Simulation summary

Calculations on the neutral cesium vacancy in Cs2GeAs2 (Ibam, #72) (relative to the pure elements, supercell of 30 atoms) with PET-OMat-S (machine-learned potential) yield a formation energy of 1.37 eV. Calculations on the neutral oxygen vacancy (4-fold site) in CoBaSe2O8 (R-3, #148) (relative to the pure elements, supercell of 36 atoms) with HSE06 (remark: doubtful: it includes the strain energy of another functional's geometry) yield a formation energy of 1.35 eV. With MACE-MPA-0 (machine-learned potential), we obtain for the neutral hydrogen interstitial in intermetallic ZrTa2Ir9 (P4/mmm, #123) (relative to the pure elements, supercell of 24 atoms) a formation energy of 0.31 eV. Calculations on a neutral zirconium antisite on the aluminum site in intermetallic Zr3PdCu2Al3 (P31m, #157) (relative to the pure elements, supercell of 27 atoms) with optB88-vdW (remark: doubtful: it includes the strain energy of another functional's geometry) yield a formation energy of 2.14 eV.